DFT results

1. amorphous InGaZnO4 (cooled at 270 K/ps), Zn atom (neighbours O at 1.88, 1.92, 1.98 and 2.11 Å; nearest metal Zn at 3.00 Å), defect-free, quenched sample 7: LAK ΔSCF on r2SCAN geometries (remark: not checked against measurements; a learned potential made the glass) XPS chemical shift ΔEb of the Zn 2p level relative to its mean in the defect-free film 0.00 eV